DFT results

1. CuNa₅Sb₂ (space group R3̄m, rhombohedral): r²SCAN+D3(BJ) electron effective mass m* 0.49 m₀